Calculated properties

Crystal & System & Theory & Remark & Result \\
\hline
Ru(0001) with 4.0 F/nm² on the terrace & etch step *RuO2F + *F → RuO2F2(g) (the Ru is an adatom, and takes F from the terrace), 1.01 nm² cell & rev-vdW-DF2//r²SCAN+rVV10 & not checked against measurements; a higher saddle may lie on the way; a structure isn't fully relaxed; its electronic state is in doubt; the path was followed in a higher electronic state & energy barrier of the back reaction from the adsorbed products 0.23 eV \\
Si$_{0.5}$Ge$_{0.5}$(100)-(2×1) with one H per dimer atom & etch step (*Ge)(*GeH)(*Si)SiF + HF(g) + H2O(g) → (*Ge)(*Si)SiF2 + *GeH2 + H2O(g) (HF breaking the Si-Ge dimer bond, with H2O as the proton's relay), at a site where one Si atom starts bonded to F at 1.61, Si at 2.36, Ge at 2.39, Ge at 2.45 Å, 1.22 nm² cell & RPBE//r²SCAN+rVV10 & r2SCAN+rVV10 missed its lab check on barriers; a higher saddle may lie on the way; a lower path may exist; one random arrangement of the alloy; the saddle covers only a later part of the step; the saddle covers only part of the step & energy barrier of the back reaction from the adsorbed products 1.79 eV \\
clean m-HfO$_{2}$(001) & etch step Br2(g) → Br (on 1 Hf and 1 O) + Br (on 2 Hf) (Br2 breaking its Br-Br bond), 1.06 nm² cell & HSE06-D3(BJ)//r²SCAN+rVV10 & not checked against measurements; a higher saddle may lie on the way; the saddle covers only a later part of the step; the saddle covers only part of the step; the surface is metastable, as it has a lower form & reverse reaction barrier 0.47 eV \\
β-phase Si$_{3}$N$_{4}$(0001) with mixed surface termination, 6.0 NH$_{2}$ plus 6.0 NH per nm² & etch step (*N)2(*NH)Si(NH2) + HF(g) → (*N)2(*NH)SiF + NH3(g) (HF replacing NH2, with a neighbouring group of the surface as the proton's relay), 1.50 nm² cell & ωB97M-V//r²SCAN+rVV10 with a CCSD(T) cluster correction & r2SCAN+rVV10 missed its lab check on barriers; a higher saddle may lie on the way; the saddle covers only a later part of the step; the saddle covers only part of the step & energy barrier of the back reaction from the adsorbed products 2.38 eV \\
oxygen vacancy near the a-HfO$_{2}$/a-InGaZn$_{4}$O$_{7}$ interface & 2.7 Å into the amorphous InGaZn4O7 from interface 1, total charge 0, reaction: the O vacancy + H2 → 2 H on its cations & HSE06 & one path at one site in one model; may include a change elsewhere in the stack; not checked against measurements & E$_{a}$,rev 1.38 eV \\
hydroxylated α-quartz SiO$_{2}$(0001) (9.7 geminal silanols/nm²) & etch step (*O)SiF3 + PF5(g) → *OPF4 + SiF4(g) (PF5 breaking the last Si-O back bond; once the site has reacted with 1 HF), 1.44 nm² cell & r²SCAN+rVV10 & this method missed its lab check on barriers; other bonds change too; the saddle covers only part of the step & energy barrier for the back reaction from the adsorbed product complex 1.09 eV \\
Si(100)-(2×1) passivated with one Cl per dimer atom (two per dimer) & etch step Cl(g) → Cl (on its neighbour Si), with the surface's Ge-Si (the named bond) parted (the first reaction of Cl• near the Ge-Si dimer bond of (*Si)2(*SiCl)GeCl; Ge in place of the reacting Si atom), 1.18 nm² cell & r²SCAN+rVV10 & this method missed its lab check on barriers; another bond may react more easily; its electronic state is in doubt; semilocal DFT tends to lower or remove radicals' barriers; the etchant has already bound at the start; the path was followed in a higher electronic state; the saddle covers only part of the step; the saddle may be that of another motion & reverse reaction barrier 0.67 eV \\
near-interfacial V_O in Si$_{0.75}$Ge$_{0.25}$(001)/SiO$_{2}$/HfO$_{2}$ (Si$_{0.75}$Ge$_{0.25}$ pseudomorphic to Si) & 0.7 Å into the amorphous SiO2 from interface 1, the upper (001) face of Si0.75Ge0.25 against SiO2, total charge 0, reaction: Si-Si + H2 → Si-H + H-Si & r2SCAN & one path at one site in one model; not checked against measurements & E$_{a}$,rev 2.35 eV \\